Formula & System & Method & Remark & Result \\
\hline
(2×2) reconstruction of clean InAs(111)B & reaction As4(g) → As4* (adsorption of a growth species), 1.92 nm² surface cell & RPBE//r²SCAN+rVV10 & not checked against measurements & adsorption energy E$_{ads}$ (negative if bound) 0.22 eV \\
amorphous SiO$_2$ surface with F at an areal density of 4.1 atoms/nm² & Cl atom (bonded to Al; one of 3 alike) of intact adsorbed AlCl3, coverage 0.69 × 10¹⁴ cm⁻² & r²SCAN+rVV10 & one small patch, and a learned potential made the glass; the surface is metastable, as it has a lower form & Cl–Al bond length 2.10 Å; Δz above the uppermost heavy atom of the adsorbate-free surface 1.0 Å \\
4H-CSi & substitutional Nb impurity at the Si site (Nb$_{Si}$), 4H polytype, charge -1, spin 1, on the quasi-cubic site of Si, about C3v symmetry, nucleus: Nb with 5 C at 2.08 to 2.78 Å, part of the defect and with the most spin & HSE06 hybrid DFT & - & site spin magnetisation (Voronoi-cell integration) 1.293 electrons; PAW-sphere s spin population of the atom 0.011 electrons; atomic p spin population ρ$_p$ (PAW sphere) 0.006 electrons; d-orbital spin population in the atom's PAW sphere 1.177 electrons \\
amorphous InGaZnO_x (In/Ga/Zn molar ratio 2/1/2) & In atom (with a share of the trapped electrons; neighbours O at 2.14, 2.15, 2.20 and 2.34 Å; nearest metal Ga at 2.69 Å; 1.87 Å from the defect) at an O vacancy with one H 3.2 Å away (charge -1; as H on metal; the missing O was bonded to 1 In, 1 Ga and 2 Zn; the metals nearest to the vacant site are Ga at 1.5 Å, In at 1.9 Å, Zn at 2.2 Å, In at 3.0 Å and In at 3.6 Å) & LAK on r²SCAN geometries & such values missed their lab check, which had only other elements; a learned potential made the glass; metals trap two of the electrons, and in HSE06 such forms are almost never as stable as charge +1 & ¹¹⁵In NQCC (C_Q) -266 MHz; EFG asymmetry parameter η 0.65 \\